Computed values

* YSc2InP (P4/mmm): HSE06 volume 25 Å³ per atom